DFT results

formula, symmetry, case, functional, result, experimental value
Li₄O₄S₂, Ima2, -, r2SCAN meta-GGA, density 1.95 g/cm³; energy above competing phases 83 meV/atom; cohesive energy 4.16 eV/atom, -
Ba₂C₂NiTe, P2/c, -, r2SCAN+rVV10, density 4.81 g/cm³; energy above competing phases 54 meV/atom; cohesive energy 5.31 eV/atom, -
HgSiTe₄Tl₂, I4̄2m, -, r2SCAN+rVV10, density 7.58 g/cm³; energy above competing phases -26 meV/atom; cohesive energy 2.79 eV/atom, "density 7.687 g/cm³ (tetragonal, X-ray density)"
F₇K₃Mg₂, I4/mmm, -, r2SCAN meta-GGA, density 2.99 g/cm³; energy above competing phases 0 meV/atom; cohesive energy 4.48 eV/atom, -
EuIr₄La, F4̄3m, -, r2SCAN meta-GGA, density 15.63 g/cm³; energy above competing phases 8 meV/atom; cohesive energy 6.44 eV/atom; states at Fermi level 1.32 per eV per atom, -
Ga(OCN)3, Cm, -, r2SCAN+rVV10, density 2.32 g/cm³; energy above competing phases 289 meV/atom; cohesive energy 5.46 eV/atom, -
RaBa2Br6, P-62m, -, r2SCAN+rVV10, density 5.26 g/cm³; energy above competing phases 10 meV/atom; cohesive energy 4.20 eV/atom, -
BCaMg₂N₃, P4/mmm, -, DFT (PBE), density 2.68 g/cm³; energy above competing phases 172 meV/atom; cohesive energy 4.65 eV/atom; states at Fermi level 0.11 per eV per atom, -
lanthanum oxide hydroxide, P2₁, -, r2SCAN+rVV10, density 5.45 g/cm³; energy above competing phases -23 meV/atom; cohesive energy 5.89 eV/atom, "LaO(OH) (monoclinic, P21/m): density 5360 kg/m³, or 5.36 g/cm³"
tungsten(VI) oxide, P31c, -, r2SCAN+D4, density 7.89 g/cm³; energy above competing phases 42 meV/atom, "WO3 (monoclinic, P21/c): density 7.2 g/cm³"
Bi₂FeGaO₆, C2/m, -, r2SCAN+U, density 7.44 g/cm³; energy above competing phases 32 meV/atom, -
Ge₂O₆Si, Cm, -, r2SCAN+rVV10, density 4.59 g/cm³; cohesive energy 5.50 eV/atom, -
CuLa₂RbS₆, Imm2, -, r2SCAN+rVV10, density 4.10 g/cm³; energy above competing phases 35 meV/atom; cohesive energy 4.77 eV/atom, -
Co2VAl, Fm-3m, -, r2SCAN meta-GGA, density 6.95 g/cm³; energy above competing phases -94 meV/atom; cohesive energy 4.87 eV/atom; states at Fermi level 0.28 per eV per atom, -
Gd2CO, R-3m, -, r2SCAN meta-GGA, density 8.89 g/cm³; energy above competing phases -46 meV/atom; cohesive energy 6.43 eV/atom; states at Fermi level 0.07 per eV per atom, -
MnO₄Sb, I4₁/a, -, r2SCAN+rVV10, density 6.00 g/cm³; energy above competing phases 5 meV/atom; cohesive energy 4.79 eV/atom, -
PPd₃, Pnma, -, DFT (PBE), density 9.72 g/cm³; energy above competing phases -51 meV/atom; cohesive energy 4.15 eV/atom; states at Fermi level 0.36 per eV per atom, density 10.275 g/cm³ (x-ray)
berdesinskiite (O₅TiV₂), -, -, r2SCAN meta-GGA, density 4.60 g/cm³; energy above competing phases 17 meV/atom; cohesive energy 6.42 eV/atom, "density 4.536 g/cm³ (berdesinskiite, from X-ray cell)"
sodium europium molybdate, C2/m, -, r2SCAN meta-GGA, density 4.10 g/cm³; energy above competing phases 71 meV/atom; cohesive energy 5.51 eV/atom, -
Mn₂O₆V, P4₂/mnm, -, r2SCAN meta-GGA, density 5.06 g/cm³; energy above competing phases 5 meV/atom; cohesive energy 5.36 eV/atom, -
AlLa₂NO₃, I4mm, -, r2SCAN+D4, density 6.76 g/cm³; energy above competing phases 40 meV/atom, -
BaB2O3F2, P31m, -, DFT (PBE), density 4.50 g/cm³; energy above competing phases 19 meV/atom; cohesive energy 6.19 eV/atom, -
Cr₂F₆Rb, I4̄m2, -, r2SCAN+U, density 3.80 g/cm³, -
strontium iodide, I4/m, -, r2SCAN+rVV10, density 3.42 g/cm³; energy above competing phases 53 meV/atom; cohesive energy 3.51 eV/atom, "SrI2 (Pbca): density 4.55 g/cm³, cohesive energy 225.5 kcal/mol"
F₅FePd, C2/c, -, r2SCAN+U, density 4.57 g/cm³; energy above competing phases 45 meV/atom, -
Rb2NaCrS4, Fddd, -, r2SCAN meta-GGA, density 2.55 g/cm³; energy above competing phases 87 meV/atom; cohesive energy 3.33 eV/atom, -
rhenium dioxide, Pa3̄, -, DFT (PBE), density 11.74 g/cm³; energy above competing phases 374 meV/atom; cohesive energy 5.81 eV/atom; states at Fermi level 0.10 per eV per atom, "ReO2 (orthorhombic, Pbcn): density 11.4 g/cm³"
Li₂PtSn, F4̄3m, -, r2SCAN meta-GGA, density 8.68 g/cm³; energy above competing phases -58 meV/atom; cohesive energy 3.71 eV/atom; states at Fermi level 0.32 per eV per atom, -
CaPd₃Si₂, Imma, -, r2SCAN meta-GGA, density 6.87 g/cm³; cohesive energy 4.77 eV/atom; states at Fermi level 0.35 per eV per atom, -
Co3ScSnO8, R-3m, no spin, r2SCAN+U, density 5.44 g/cm³, -
Co₃FeMn, P2/m, -, r2SCAN meta-GGA, density 8.26 g/cm³; cohesive energy 4.60 eV/atom; states at Fermi level 0.31 per eV per atom, -
Ca2SbAs, P212121, -, r2SCAN meta-GGA, density 3.88 g/cm³; energy above competing phases 31 meV/atom; cohesive energy 3.56 eV/atom; states at Fermi level 0.05 per eV per atom, -